With DFT (r2SCAN), we obtain for Ca1 F6 Rb2 Zn1 in Fm-3m a density of 4.142 g/cm³, a mean distance to the nearest neighbour of 2.258 Å, a lattice constant a of 8.555 Å and a mean distance from the Ca site to its 6 nearest neighbours of 2.236 Å.